Simulation summary

- L10 VIr, As on the Ir site (As_{Ir}), 1 out of 16: DFT (PBEsol) substitution energy 0.31 eV
- Ba3Pd3Cu, slab model of the (001) surface, slab thickness of about 15 Å, indexed in the ordered cell, Pd atoms nearest the surface replaced with Zn: DFT (PBEsol) mean distance to the nearest neighbour 2.791 Å, height between the outermost atoms 12.62 Å, distance from a replaced site to the nearest atom of the rest of the film 2.536 Å
- orthorhombic VCrB2 (Amm2, No. 38), W on the vanadium site (W_{V}), 1 out of 7: r2SCAN-L (remark: doubtful: it includes the strain energy of another functional's geometry) substitution energy 1.14 eV
- monoclinic SnSi2Ge3(110) slab (C2/m, No. 12), H-passivated thin film, t = 7.9 Å: HSEsol calculated smallest direct gap 1.756 eV
- rhombohedral BaPdAgZn (R3m, No. 160): MACE-MPA-0 (machine-learned potential) shear modulus (Hill average) 17.20 GPa, Young's modulus (Hill average) 45.08 GPa, elastic constant C11 78.73 GPa, elastic constant C12 38.95 GPa, elastic constant C13 19.41 GPa, elastic constant C33 55.56 GPa
- rhombohedral PdAuIn(11-20) slab (R-3m, No. 166), 4.4 Å thin film: HSE06 hybrid DFT calculated band gap 0.00 eV
- tetragonal Sc2NbSi2 (P4/mbm, No. 127), Zr on the Sc site (ZrSc), 1 out of 12: DFT (PBEsol) substitution energy -0.47 eV
- orthorhombic magnesium orthovanadate (Mg3V2O8) (Cmce, No. 64): HISS calculated widest gap near the Fermi level 5.842 eV, calculated gap between filled and empty levels 5.842 eV; vs experimental value: optical gap = 3.85 eV (fundamental absorption boundary, optical absorption)
- tetragonal Ca3Pd2Ag(110) slab (P4/mmm, No. 123), 7.5 Å thin film: DFT-LDA (remark: doubtful: it includes the strain energy of another functional's geometry) surface energy 0.86 J/m2
- BaSr (Fd-3m): r2SCAN meta-GGA density of states within about 0.2 eV of the Fermi level 1.519 states/eV per atom, mean Fermi velocity 2.388 10⁵ m/s
- Mg2TiGa (P4/mmm), neutral Ti vacancy, 32-atom cell: r2SCAN meta-GGA density of states within about 0.4 eV of the Fermi level 0.538 states/eV per atom
- rhombohedral NiAgCu2(11-20) slab (R3m, No. 160), 6.6 Å thin film: HISS (remark: doubtful: it includes the strain energy of another functional's geometry) surface energy 0.84 J/m2
- orthorhombic Ga3AlP2As2 (Fmm2, No. 42), neutral As-on-P antisite defect (AsP), 32-atom cell, chemical potentials of the pure elements: rMS-RPBEl (remark: doubtful: it includes the strain energy of another functional's geometry) formation energy 0.20 eV
- In5GaSb6 (P1), neutral Sb vacancy (site 3 of 3), 36-atom cell, from the pure elements: HSE06 hybrid DFT (remark: doubtful: it includes the strain energy of another functional's geometry) formation energy 2.96 eV
- cubic Ca3ZnN (Pm-3m, No. 221): DFT (PBEsol) Poisson's ratio (Hill average) 0.219, longitudinal speed of sound in a polycrystal 5.758 km/s, transverse speed of sound in a polycrystal 3.453 km/s, elastic Debye temperature 403.1 K
- Sn4Ge4SeSTe6 (Pm): DFT (PBEsol) volume 27.0 Å³/atom